Computed values

Y₆As₂Te₃S in No. 12
functional: r²SCAN+rVV10
EFG V_zz (As): 0.78 ×10²¹ V/m²
electric field gradient asymmetry η at the arsenic nucleus: 0.99
magnitude of e²qQ/h at the As site: 5.84 MHz
highest As NQR frequency: 3.36 MHz
EFG V_zz (S): 0.74 ×10²¹ V/m²
electric field gradient asymmetry η at the sulfur nucleus: 0.75

Sr₂PdZrO₆ in No. 14
functional: DFT (r2SCAN)
E_hull: 0.0 meV/atom
atomization energy per atom: 5.67 eV atom⁻¹
calculated density: 6.02 g/cm³